Calculated properties

Calculations on the loss of one H atom from adsorbed CH₃NHC to the Mo(110) surface, leaving CH₃NC* and H* with harmonic transition-state theory on rev-vdW-DF2 (remark: this method missed its lab check on barriers) yield a 200 °C forward rate constant, log10(k/s⁻¹) of 4.1, a 300 °C forward rate constant, log10(k/s⁻¹) of 5.7, a 400 °C forward rate constant, log10(k/s⁻¹) of 6.9 and a log10 k_b (s⁻¹ per site, unit coverages) at 300 °C of -1.8. With harmonic transition-state theory on r²SCAN+rVV10//rev-vdW-DF2, we obtain for the reaction Ru(C2H5)Cp(CO)2* → Ru(C2H5)(CO)2* + (Cp)* on Ru(10-15) (remark: the same calculation in rev-vdW-DF2 missed its lab check on barriers; an earlier saddle may be higher; only an estimate, as no saddle converged) a 200 °C forward rate constant, log10(k/s⁻¹) of 6.2, a 300 °C forward rate constant, log10(k/s⁻¹) of 7.5, a 400 °C forward rate constant, log10(k/s⁻¹) of 8.4, a log10 k_b (s⁻¹ per site, unit coverages) at 300 °C of -12.5 and a log10 of the fraction of gas-phase collisions with the surface that lead to reaction at 300 °C of 0.0.